Simulation summary

crystal, symmetry, theory, bulk modulus [GPa]
rhombohedral Ba4N2FBr, R-3m, PBEsol, 48
Mg3Zn5S5Te3, P3m1, PBEsol, 56
tetragonal LaLuP2, P4/mmm, PBEsol, 83
monoclinic Ag2Al2SeS3, C2, r2SCAN, 67
monoclinic SnMo2S5Se, Cm, rVV10, 41
monoclinic Zn2ZrO4, C2/m, PBEsol, 112
tetragonal Mg2ZrRh4Ge, P4/mmm, HSE06, 175
tetragonal Ba3PtO4, I4/mmm, PBEsol, 94
cubic MgHf3N4, Pm-3m, HSE06, 262
orthorhombic Nb3TiCN2, Imm2, PET-MAD-S 1.6 (machine-learned potential), 235
trigonal RbAgZrF6, P312, PET-MAD-S 1.6 (machine-learned potential), 24
tetragonal BaSr2Zn, I4/mmm, HSE06, 14
monoclinic Na2YBiTe4, P2/m, PBEsol, 31
tetragonal HfNbZnIn, P4mm, HSE06, 125
YGaAl2, P4/mmm, MACE-MPA-0 (machine-learned potential), 68
tetragonal VRu2Zn, P4/mmm, PBEsol, 243